Simulation summary

[r2SCAN+D4] ordered Cl2BrO [C2/m]: formation energy = 0.13 eV per atom
[r²SCAN] Li8Tc6O25 [P1]: formation energy = -1.79 eV per atom
[r2SCAN+rVV10] RbSbBr6 [F-43m]: formation energy = -0.88 eV per atom
[r²SCAN] V7O15 [P1]: formation energy = -2.56 eV per atom
[PBE] SiB5C [C2/m]: formation energy = 0.07 eV per atom
[HSE06] KCaAs [F-43m]: formation energy = -0.77 eV per atom
[r2SCAN+rVV10] TaB [Fm-3m]: formation energy = -0.73 eV per atom
[r²SCAN] NbCoB2 [Pnma]: formation energy = -0.60 eV per atom
[r²SCAN] La2LuAlO6 [C2/m]: formation energy = -3.64 eV per atom
[r²SCAN] K3Cu4Fe2S6 [C2/m]: formation energy = -0.82 eV per atom
[PBE] AgBaYTe3 [Cmcm]: formation energy = -1.28 eV per atom
[PBEsol] Ti3Fe2Co2Sn [R-3m]: formation energy = -0.38 eV per atom
[PBEsol] Ba2Ag2FeO2Se2 [I4/mmm]: formation energy = -1.34 eV per atom
[r2SCAN+rVV10] KNiH3 [Pm-3m]: formation energy = -0.13 eV per atom
[r²SCAN] LiCrTaO6 [P-42_1m]: formation energy = -2.29 eV per atom
[r²SCAN] LiMnCl3 [P-1]: formation energy = -1.78 eV per atom